With sX-LDA, we obtain for a (11-20) slab of ScRbGeBr6 [P312] (14.0 Å thick layer) a theoretical smallest direct gap of 3.657 eV.
With HSE06+D3, we obtain for a nanosheet of CuC3NH4I [P-1] (thickness 1 layer) a theoretical smallest direct gap of 2.316 eV.
Calculations on ordered ZnSe0.5Te0.5 [Cm] with r²SCAN+D4 yield a theoretical smallest direct gap of 1.499 eV. As measured, ZnSe0.5Te0.5 (alloy, F-43m) has a band gap of 2.3 eV.
Calculations on the (100) surface of Ag2SnS2Se [Cmc21] (18.3 Å film) with HISS+SOC yield a theoretical smallest direct gap of 1.964 eV.